Q: What does HSE06 give for an O vacancy near the interface of SiO$_2$ on the polar faces of GaN (0.7 Å into the amorphous SiO2 from interface 1, the Ga face, (0001), of GaN against SiO2, at a site bonded to 2 Ga + 1 Si) (remark: one site in one model)?
A: The total spin magnetic moment (q = +1) is 1 Bohr magnetons, the d$_{min}$(Si-Ga) across the vacancy, q = +1 is 2.98 Å and the largest atomic Hirshfeld spin population, on Si, charge state +1 is 0.28 Bohr magnetons.

Task: estimate the detailed balance with unit sticking on r2SCAN+rVV10//rev-vdW-DF2 result for Cu(P(CH3)3)(acac) adsorbed on Cu(111) (acac: acetylacetonate) (remark: the same calculation in rev-vdW-DF2 missed its lab check on binding energies).
Answer: log₁₀ of the desorption rate coefficient in s⁻¹ at 200 °C -6.2, log₁₀ of the desorption rate coefficient in s⁻¹ at 300 °C -2.0 and log₁₀ of the desorption rate coefficient in s⁻¹ at 400 °C 1.0

Task: estimate the optB88-vdW//rev-vdW-DF2 result for the reaction SiCl2OC(CH3)(CHC(CH3)(O))* → acac* + SiCl2* on Ni/Si-terminated NiSi(010) (axes b < a < c) (acac: acetylacetonate) (remark: the same calculation in rev-vdW-DF2 missed its lab check; the barrier may be too low, as DFT didn't follow the whole path).
Answer: E$_a$ from the adsorbed reactant 0.30 eV

Q: What does r2SCAN-D4//ωB97X-D3(BJ) give for the gas-phase dissociative electron attachment e⁻ + Si2H5(NiPr2) → SiH2(NiPr2)⁻ + SiH3 (parent molecule: (diisopropylamino)disilane) (remark: not checked against measurements)?
A: The thermodynamic energy threshold E$_{thr}$ at 0 K is 1.92 eV.

Q: What does optB86b-vdW on r2SCAN geometries give for Fe diffusion by exchange with a vacancy in titanium disilicide (TiSi$_2$) [Fddd, No. 70] (on Ti's site, paired with a vacancy of Ti, axes a < b < c, rich limits set by the pure elements or spontaneous vacancies, ignoring other compounds) (remark: the same calculation in r2SCAN missed its lab check; an upper bound; a lower path may be missing; diffusion in real samples may be far faster)?
A: The Ti-rich activation energy for diffusion via equilibrium vacancies is 7.31 eV and the Si-rich activation energy for diffusion via equilibrium vacancies is 5.66 eV.

Task: estimate the rev-vdW-DF2 result for Ru–ligand bond scission in Ru(CH$_3$C(CH$_2$)C(CH$_2$)CH$_2$)* forming Ru* and CH$_3$C(CH$_2$)C(CH$_2$)CH$_2$* on RuAl(100) with Al termination (remark: this method puts whole depositions too far uphill).
Answer: reaction energy at infinite separation of the adsorbed species 0.57 eV

Q: What does RPBE//rev-vdW-DF2 give for σ-Ta2Al [P42/mnm] (remark: not checked against measurements)?
A: The Gibbs formation energy at 200 °C, harmonic phonons is -0.227 eV/atom, the Gibbs formation energy at 300 °C, harmonic phonons is -0.222 eV/atom and the Gibbs formation energy at 400 °C, harmonic phonons is -0.217 eV/atom.

Q: What does r2SCAN+rVV10 give for a near-interface Ge dangling bond with three O back-bonds at GeO$_2$/Ge(001) (3.7 Å into the amorphous GeO2 from interface 2, total charge 0, reaction: Ge-H + H′2 → Ge-H′ + HH′) (remark: one path at one site in one model; not checked against measurements)?
A: The forward energy barrier is 3.13 eV.

Q: What does r2SCAN+rVV10 give for the band of the wag of NH2 bonded to Al (one mode per cell) at the reacting site after the step N-H* + HfCl4 → N-HfCl3* + HCl on (10$\bar{1}$0) surface of AlN with one NH$_2$ group bonded to each outermost aluminum and one hydrogen atom to each outermost nitrogen (0.9 nm² cell) (remark: not checked against measurements; noisy force constants; the product may have lower forms; less sure, as it couples to atoms that were held)?
A: The IR intensity per cell with the field normal to the surface is 1.1 km/mol.

Task: estimate the ωB97M-V//r2SCAN+rVV10 result for the etch reaction GaF3(s) + 2 CH4(g) → GaF(CH3)2(g) + 2 HF(g) of bulk GaF3 [R-3c] (remark: only r2SCAN+rVV10 has a lab check's verdict).
Answer: overall reaction energy per atom removed 4.24 eV

Q: What does B2GP-PLYP-D3(BJ)//ωB97X-D3(BJ) give for the gas-phase dissociative electron attachment e⁻ + SnMe2Et → SnMeEt⁻ + CH3 (remark: not checked against measurements)?
A: The thermodynamic energy threshold E$_{thr}$ at 0 K is 0.84 eV.

Q: What does harmonic transition-state theory on optB88-vdW//rev-vdW-DF2 give for the Langmuir–Hinshelwood step TiBr* + H* → Ti* + HBr* on the N/Ti-terminated (100) face of TiN (remark: the same calculation in rev-vdW-DF2 missed its lab check on barriers; freeing the products takes more than this barrier; no saddle, and the path may rise further; a reactant or product has no intact minimum)?
A: The log10 of the forward rate constant in site⁻¹ s⁻¹ at 200 °C and unit coverages is -11.1, the log10 of the forward rate constant in site⁻¹ s⁻¹ at 300 °C and unit coverages is -7.0 and the log10 of the forward rate constant in site⁻¹ s⁻¹ at 400 °C and unit coverages is -4.1.